Sr3MgGe2 (Ibam), (0 1 1) face, top layer Ge, then Sr | DFT (r2SCAN) | surface energy γ 0.60 J m-2
Co2TaGa (Fm-3m), (111) surface, ending in half a plane of Ga over Co | DFT (r2SCAN) | surface energy γ 2.83 J m-2
ZnC4N2S4O8F12 (P21/c), (0 0 1) face, top layer F (out of NOF), then F, CF, NO (out of NOF), S, OF, S, O, C, O, ZnF4, O, C, O, S, OF, S and NOF | r2SCAN+rVV10 | surface energy γ 0.11 J m-2
C12H22CaO14 (C2), (1 0 1) face, top layer H (out of HO2), then O, H, 2 H, 2 O (out of HO2) and H | r2SCAN+rVV10 | surface energy γ 0.33 J m-2
Ag2ZnI4 (Pmn21), (1 1 0) face, top layer I, then AgI | r2SCAN+rVV10 | surface energy γ 0.20 J m-2
MgH2Se2O8 (P21/c), (0 0 1) face, top layer O, then H, O (out of SeO), Se (out of SeO), O and O | DFT (r2SCAN) | surface energy γ 0.37 J m-2
Cs3(B12H12)Cl (R-3m), (11-20) face, top layer a half layer of Cs, then 2 H | DFT (r2SCAN) | surface energy γ 0.19 J m-2
LiBeP (P4/nmm), (0 0 1) face, top layer Li, then P | DFT (r2SCAN) | surface energy γ 0.43 J m-2